formula  system  functional  remark  result
MgCl₂ surface with (101̄4) orientation  ligand transfer Cl* + HI → I* + HCl, which hands I to a top Mg atom (originally bonded to 5 Cl), in-plane supercell area: 1.56 nm2  r2SCAN+rVV10  the saddle may be that of another motion  QTAIM charge of the reacting Cl atom in the transition state -0.37 e; QTAIM charge of the reacting H atom in the transition state 0.34 e; QTAIM charge of the reacting I atom in the transition state -0.80 e
RuAl(110) with 1.0 Cl per nm² on its terrace  etch step *RuCl + *Cl → RuCl2(g) (the Ru is an adatom, and takes Cl from the terrace), 1.00 nm² cell  r2SCAN+rVV10  r2SCAN+rVV10's magnetism here may be an artefact  QTAIM charge of the reacting Cl atom in the transition state -0.66 e